First-principles data

When the O-doped Σ13 (431)[-111] symmetric tilt GB in fcc Cu (substitutional solute on the Cu site, 3.07 atoms nm⁻²) is calculated with PBEsol + Landauer transport (remark: the same calculation in r2SCAN missed its lab check on pure metals' clean boundaries; may not be converged), the impurity-induced excess boundary resistance (resistance × area) is 0.476 fΩ m², the specific resistance (resistance × area) is 0.617 fΩ m², the ⟨R⟩, average electron reflection probability is 41.7 % and the G/A (Landauer) is 0.6751 ×10¹⁵ S/m².
We ran r2SCAN + Landauer transport on the bcc Mo Σ9 (114)[1-10] symmetrical tilt grain boundary containing Al (substitutional solute on the Mo site, 2.37 atoms nm⁻²) (remark: this method missed its lab check on pure metals' clean boundaries; may not be converged) and found that its impurity-induced excess boundary resistance (resistance × area) is -0.011 fΩ m², its specific resistance (resistance × area) is 0.880 fΩ m², its ⟨R⟩, average electron reflection probability is 52.0 % and its G/A (Landauer) is 0.5906 ×10¹⁵ S/m².
When Ti at the (11-21)[1-100] symmetric tilt grain boundary in hcp Ru (substituting for Ru, 2.39 solute atoms per nm²) is calculated with LAK + Landauer transport (remark: the same calculation in r2SCAN missed its lab check on pure metals' clean boundaries; may not be converged), the impurity-induced excess boundary resistance (resistance × area) is 0.118 fΩ m², the specific resistance (resistance × area) is 0.515 fΩ m², the ⟨R⟩, average electron reflection probability is 44.7 % and the G/A (Landauer) is 0.8680 ×10¹⁵ S/m².